First-principles data

## triclinic Lu2MgCrO6 [P-1]
r2SCAN+U shifted to the HSE06 gap results
refractive index at 589 nm at 41° to the c axis: 2.08
refractive index at 589 nm in a direction 40° from the b axis: 2.25
n(589 nm) at 47° from the a axis: 2.38

## K2CaSnBr6 [R3]
r2SCAN+rVV10 shifted to the HSE06 gap results
ordinary refractive index at 589 nm: 1.94
refractive index at 589 nm for light polarized along c: 1.93

## V3O5F [Amm2]
r2SCAN+U shifted to the HSE06 gap results
refractive index along the a axis at 589 nm: 2.99
real part of the refractive index for E ∥ b at 589 nm: 4.28
refractive index at 589 nm for light polarized along c: 3.15

## monoclinic CaHI2 [C2/m]
r2SCAN shifted to the HSE06 gap+SOC results
refractive index at 589 nm nearly normal to the bc plane: 1.88
real part of the refractive index for E ∥ b at 589 nm: 1.92
refractive index at 589 nm at 7° to the c axis: 1.93

## ScCrTaO6 [P42nm]
r2SCAN+U shifted to the HSE06 gap results
ordinary refractive index at 589 nm: 3.01
refractive index at 589 nm for light polarized along c: 2.72

## tetragonal Na2BaSiS4 [I-42m]
r2SCAN+rVV10 shifted to the HSE06 gap results
ordinary refractive index at 589 nm: 2.08
refractive index at 589 nm for light polarized along c: 2.11

## ErZnAsO [P4/nmm]
r2SCAN shifted to the HSE06 gap results
ordinary refractive index at 589 nm: 3.53
refractive index at 589 nm for light polarized along c: 3.19

## SrCaMgBr6 [P-31c]
r2SCAN+rVV10 shifted to the HSE06 gap results
ordinary refractive index at 589 nm: 1.82
refractive index at 589 nm for light polarized along c: 1.80

## EuPO4 [P21/c]
r2SCAN shifted to the HSE06 gap results
real part of the refractive index for E ∥ b at 589 nm: 1.94
refractive index (589 nm, nearly ⊥ ab plane): 2.04
n(589 nm) at 8° from the a axis: 2.10

## rhombohedral TiSiTe3 [R-3]
r2SCAN+rVV10 shifted to the HSE06 gap results
ordinary refractive index at 589 nm: 3.36
refractive index at 589 nm for light polarized along c: 3.44

## CsAgTcBr6 [P312]
r2SCAN+rVV10 shifted to the HSE06 gap results
ordinary refractive index at 589 nm: 2.37
refractive index at 589 nm for light polarized along c: 2.04

## orthorhombic Pr(ClO3)3·2H2O [P212121]
r2SCAN+rVV10 shifted to the HSE06 gap results
refractive index along the a axis at 589 nm: 1.76
real part of the refractive index for E ∥ b at 589 nm: 1.68
refractive index at 589 nm for light polarized along c: 1.66

## monoclinic K2RuBr2F4 [C2/m]
r2SCAN shifted to the HSE06 gap results
real part of the refractive index for E ∥ b at 589 nm: 1.64
n(589 nm) at 22° from the a axis: 1.72
refractive index at 589 nm at 58° to the c axis: 2.55

## orthorhombic KAuH2 [Pnma]
r2SCAN shifted to the HSE06 gap results
refractive index along the a axis at 589 nm: 2.09
real part of the refractive index for E ∥ b at 589 nm: 2.19
refractive index at 589 nm for light polarized along c: 1.96

## BaAgSb [I41md]
r2SCAN+rVV10 shifted to the HSE06 gap results
ordinary refractive index at 589 nm: 5.05
refractive index at 589 nm for light polarized along c: 4.92

## orthorhombic Rb2CuCl3 [Pnma]
r2SCAN+rVV10 shifted to the HSE06 gap results
refractive index along the a axis at 589 nm: 1.69
real part of the refractive index for E ∥ b at 589 nm: 1.72
refractive index at 589 nm for light polarized along c: 1.69